Computed values

TaMnRuIr (space group F4̄3m)
functional: DFT-r2SCAN
interband ε2 (3 eV): 27
interband ε2 (5 eV): 12

ScCu2Zn2 (space group P21/m)
functional: DFT-r2SCAN
resistivity times mean free path along worst axis: 24.4 ×10⁻¹⁶ Ω m²

Ca₂NiRh (space group R3m)
functional: r²SCAN+rVV10
formation energy: -0.2 eV per atom

CaCoIr (space group Imma)
functional: DFT-r2SCAN
volume: 17 Å³ per atom

PbTeF₆ (space group P2₁/c)
functional: r²SCAN shifted to the HSE06 gap with spin–orbit coupling
onset of direct absorption at 1 per μm: 5.58 eV
calculated onset above band gap: 0.04 eV
onset of direct absorption at 10 per μm: 5.89 eV
direct absorption at 589 nm: 0.00 per μm
efficiency of an ideal solar cell 0.5 μm thick by direct absorption: 0.0 %

Rb₄TlBr₅ (space group I4/m)
functional: r²SCAN shifted to the HSE06 gap with spin–orbit coupling
refractive index at 589 nm (across c): 1.76
refractive index at 589 nm (along c): 1.79

MgNiRuGa (space group Pmmm)
functional: DFT-r2SCAN
field gradient Vzz (Mg): 1.37 ×10²¹ V/m²
field gradient's asymmetry (Mg): 0.07
quadrupole coupling size (Mg): 6.58 MHz
highest NQR line (Mg): 1.97 MHz
field gradient Vzz (Ni): 1.43 ×10²¹ V/m²
field gradient's asymmetry (Ni): 0.85

TbCoGa₅ (space group P4/mmm)
functional: DFT-r2SCAN
permittivity at 633 nm (ε1): 8.2
permittivity at 633 nm (ε2): 23